Computed values

Formula, Space group, Case, Theory, Result
Ti2CTe2, I4/mmm, "sheet, 2L", rev-vdW-DF2, mean nearest-neighbour (NN) spacing 2.378 Å; geometric thickness (center to center of the outermost atoms) 10.46 Å; average layer spacing d_avg 6.536 Å
In2GaSbAs2, P3m1, "neutral Sb vacancy (next to 3 Ga and 1 In), 36-atom cell", r²SCAN+rVV10, largest single-site spin moment (m_max) 0.071 μ_B
molybdenum monophosphide(11-20) surface, P-6m2, 4.9 Å thick film, RPBE, vacuum work function 4.48 eV
In2AlAs3(100) surface, I-4m2, 10.5 Å thick film, r2SCAN, calculated bandgap energy 1.09 eV